Simulation summary

formula & space group & system & functional & result \\
\hline
rhombohedral LaIr₂PdAl₄ & No. 166 & - & PET-OMAD-S (machine-learned potential) & wavenumber of the lowest-lying optical phonon at the Brillouin zone centre (negative if imaginary) 85.14 cm^-1 \\
SrMg2Rh & R3m & Zn substituting for Mg (site 1 of 2), 1 in 16 & GGA-PBEsol & DOS within ~0.4 eV of E_F 0.495 states/eV per atom \\